First-principles data

| compound | symmetry | functional | remark | piezoelectric stress constant (e14) [C m⁻²] | piezoelectric stress constant (e22) [C m⁻²] |
|---|---|---|---|---|---|
| BiAlTeO6 | P312 | DFT-r2SCAN | signs depend on the cell's orientation | 0.08 | 0.04 |